Computed values

According to LDA, Ba4SiGe (space group R-3m) (remark: doubtful: it includes the strain energy of another functional's geometry) has a formation energy from the elements of -0.36 eV/atom.

According to PET-MAD-S 1.6 (machine-learned potential), Ti₂VSi₃ (space group No. 38) has a formation energy from the elements of -0.53 eV/atom.

At the OFR2 level, Ga₂Al₆As₆BiSb (space group No. 8) (remark: doubtful: it includes the strain energy of another functional's geometry) shows a formation energy from the elements of -0.34 eV/atom.

At the MACE-MPA-0 (machine-learned potential) level, TiRh₅Zn₂ (space group No. 139) shows a formation energy from the elements of -0.47 eV/atom.

According to r2SCAN, CrPt₅ (space group No. 8) (remark: doubtful: it includes the strain energy of another functional's geometry) has a formation energy from the elements of -0.11 eV/atom.

At the PBEsol level, Y₄ZnC₂Bi (space group No. 187) shows a formation energy from the elements of -0.44 eV/atom.

At the optB86b-vdW level, Ca₄Cu (space group No. 114) (remark: doubtful: it includes the strain energy of another functional's geometry) shows a formation energy from the elements of -0.01 eV/atom.

According to PET-OMat-S (machine-learned potential), Mn₃B₄ (space group No. 71) has a formation energy from the elements of -0.44 eV/atom. Experiment gives it a formation enthalpy of -236.4 kJ/mol, or -0.35 eV/atom (orthorhombic, 298 K).

At the PBEsol level, Pb₅S₄Se (space group No. 87) shows a formation energy from the elements of -0.55 eV/atom.

At the r2SCAN level, Cu₂TaNb₃Sb₆ (space group No. 42) shows a formation energy from the elements of -0.18 eV/atom.

According to WC, ZrTiPdIn (space group No. 99) (remark: doubtful: it includes the strain energy of another functional's geometry) has a formation energy from the elements of -0.43 eV/atom.

At the PBEsol level, Sc₅RhAg₄ (space group No. 123) shows a formation energy from the elements of -0.43 eV/atom.

At the PBEsol level, NbMo₃N₄ (space group No. 156) shows a formation energy from the elements of -0.76 eV/atom.

According to r2SCAN+SOC, TaTi₂C₃ (space group No. 164) (remark: doubtful: it includes the strain energy of another functional's geometry) has a formation energy from the elements of -0.99 eV/atom.

At the HSE06 level, BeCdSi2P4 (space group Ama2) (remark: doubtful: it includes the strain energy of another functional's geometry) shows a formation energy from the elements of -0.18 eV/atom.

According to PBEsol, RbKBa4Bi2O10 (space group C2/m) has a formation energy from the elements of -1.94 eV/atom.

At the PBEsol+D3 level, Mg₂Cd₅HgS₈ (space group No. 42) (remark: doubtful: it includes the strain energy of another functional's geometry) shows a formation energy from the elements of -0.86 eV/atom.

At the PBEsol level, ZrGe2O6 (space group P-31m) shows a formation energy from the elements of -2.31 eV/atom.

At the LDA level, a sheet of NiSeS (space group No. 166) (1L) (remark: doubtful: it includes the strain energy of another functional's geometry) shows a formation energy from the elements of -0.32 eV/atom.

According to PET-OMat-S (machine-learned potential), Ag₂InBSe₄ (space group No. 82) has a formation energy from the elements of -0.24 eV/atom.

At the PBEsol level, MgPb₂HgSe₄ (space group No. 121) shows a formation energy from the elements of -0.45 eV/atom.

According to rVV10, Mg₂AgInS₄ (space group No. 8) (remark: doubtful: it includes the strain energy of another functional's geometry) has a formation energy from the elements of -1.03 eV/atom.

At the LDA level, ScTa₂Ru (space group No. 71) (remark: doubtful: it includes the strain energy of another functional's geometry) shows a formation energy from the elements of -0.23 eV/atom.

At the rMS-RPBEl level, Hf₅Al (space group No. 189) shows a formation energy from the elements of -0.12 eV/atom.